Ag2 Ba3 Pd1 in Pnma
functional: DFT (r2SCAN)
electrons per atom (filled shells, Ba 5p): 6.0
band centre from the Fermi level (filled shells, Ba 5p): -14.34 eV
electrons per atom (filled shells, Pd 4d): 9.7
band centre from the Fermi level (filled shells, Pd 4d): -2.58 eV
electrons per atom (filled shells, Ag 4d): 9.9
band centre from the Fermi level (filled shells, Ag 4d): -4.87 eV

Au4AlSn in C2/m
functional: DFT (r2SCAN)
electrons per atom (filled shells, Sn 5p): 2.7
band centre from the Fermi level (filled shells, Sn 5p): -4.20 eV

Cr5 Fe2 Mn1 Nb4 in Amm2
functional: DFT (r2SCAN)
electrons per atom (filled shells, Fe 3d): 6.7
band centre from the Fermi level (filled shells, Fe 3d): -2.68 eV

Ir1 Rh3 Ti4 in P4/mmm
functional: DFT (r2SCAN)
electrons per atom (filled shells, Ti 3d): 2.8
band centre from the Fermi level (filled shells, Ti 3d): -2.70 eV
electrons per atom (filled shells, Rh 4d): 8.3
band centre from the Fermi level (filled shells, Rh 4d): -3.47 eV
electrons per atom (filled shells, Ir 5d): 7.9
band centre from the Fermi level (filled shells, Ir 5d): -3.80 eV